Simulation summary

When HfCl4 adsorbed on a full inhibitor layer of 1,2,4-triazole (bound by triazole + OH* → C2H2N3* + H2O; 4.2 per nm²), less one molecule per cell, on a-HfO₂ (6.7 OH/nm²) (10 Pa gas pressure, 1.19 nm² cell) is calculated with transition-state theory on r2SCAN+rVV10 (remark: not checked against measurements; one patch of a glass that a learned potential made; the adsorbed precursor has a lower state, perhaps behind a barrier; with estimated vibrations), the log10 of the equilibrium fractional coverage by the intact molecule at 250 °C, ignoring reactions is -0.4.

When MoCl5 adsorbed on a full inhibitor layer of (dimethylamino)trimethylsilane (bound by SiMe3(NMe2) + H* → SiC3H9* + C2H7N; 2.5 per nm²), less one molecule per cell, on low-cristobalite SiO₂(101) carrying 4.9 single (non-geminal) silanols per nm² (10 Pa gas pressure, 1.63 nm² cell) is calculated with transition-state theory on HSE06-D3(BJ)//r2SCAN+rVV10 (remark: not checked against measurements; with estimated vibrations), the log10 of the equilibrium fractional coverage by the intact molecule at 400 °C, ignoring reactions is -6.7.